Computed values

According to PBEsol, tin on the gallium site in ZrGaAl<sub>2</sub> (I4/mmm) (sublattice concentration 1/9) has a density of states within about 0.4 eV of the Fermi level of 0.315 states/eV per atom.
According to PBEsol, Sn substituting for V in Ta6VRu (I4/mmm) (1 in 4) has a density of states within about 0.4 eV of the Fermi level of 0.870 states/eV per atom.